Computed values

Formula	Case	Theory	Remark	Minimum energy thermochemically required for the reaction at 0 K [eV]
gas-phase dissociative ionization e⁻ + AsH2(OiPr) → AsH2 + OiPr⁺ (rearranged) + 2 e⁻	-	ωB97M-V//ωB97X-D3(BJ)	not checked against measurements	8.38
the gas-phase dissociative ionization e⁻ + Zn(allyl) → Zn + allyl⁺ + 2 e⁻	-	PBE0-D3(BJ)//ωB97X-D3(BJ)	not checked against measurements	8.29
electron-impact ion-pair formation from gas-phase TaH₂F₃ giving TaHF₃⁺ and H⁻	-	ωB97M-V//ωB97X-D3(BJ)	not checked against measurements	9.70
the gas-phase dissociative ionization e⁻ + Ni(CO)3(NH3) → Ni(CO)2(NH3) + CO⁺ + 2 e⁻	-	ωB97M-V//ωB97X-D3(BJ)	not checked against measurements	15.15
the gas-phase ion-pair formation e⁻ + Re(O)Me → ReMe⁺ + O⁻ + e⁻	-	PBE0-D3(BJ)//ωB97X-D3(BJ)	not checked against measurements; includes a large, rough spin-orbit shift	11.97
the gas-phase ion-pair formation e⁻ + Ga(OH) → Ga⁺ + OH⁻ + e⁻	-	CCSD(T)//ωB97X-D3(BJ)	not checked against measurements	8.90
e + RuO₂(OH) → O + RuO(OH)+ + 2e (dissociative ionization, gas phase)	-	r²SCAN-D4//ωB97X-D3(BJ)	not checked against measurements	13.84
the gas-phase dissociative ionization e⁻ + Si(O)MeCl → SiMeCl + O⁺ + 2 e⁻	-	PBE0-D3(BJ)//ωB97X-D3(BJ)	not checked against measurements	19.85
capture of a free electron by vapor-phase CuCl(PF₃) with dissociation to CuCl⁻ + PF₃	-	ωB97M-V//ωB97X-D3(BJ)	not checked against measurements	0.17
gas-phase dissociative electron attachment e⁻ + C2H3F → CHF=CH⁻ + H	parent molecule: fluoroethylene	PBE0-D3(BJ)//ωB97X-D3(BJ)	not checked against measurements	3.37
gas-phase ion-pair formation e⁻ + SnMe(NH2)2 → Sn(NH2)2⁺ + CH3⁻ + e⁻	-	PBE0-D3(BJ)//ωB97X-D3(BJ)	not checked against measurements	9.33
gas-phase DEA reaction NbOF + e⁻ → NbO + F⁻	-	B2GP-PLYP-D3(BJ)//ωB97X-D3(BJ)	not checked against measurements	2.44
gas-phase dissociative electron attachment e⁻ + GeMe3(NCO) → GeMe2(NCO) + CH3⁻	-	ωB97M-V//ωB97X-D3(BJ)	not checked against measurements	3.37
gas-phase dissociative ionization e⁻ + Hf(NMe2)2(OEt) → Hf(NMe2)2 + OEt⁺ (rearranged) + 2 e⁻	-	r²SCAN-D4//ωB97X-D3(BJ)	not checked against measurements	11.56
the gas-phase ion-pair formation e⁻ + GeMe2 → GeMe⁺ + CH3⁻ + e⁻	-	r²SCAN-D4//ωB97X-D3(BJ)	not checked against measurements; a structure keeps a stray imaginary mode	9.78
gas-phase dissociative electron attachment e⁻ + ZnH(NMe2) → Zn(NMe2)⁻ + H	-	PBE0-D3(BJ)//ωB97X-D3(BJ)	not checked against measurements	1.99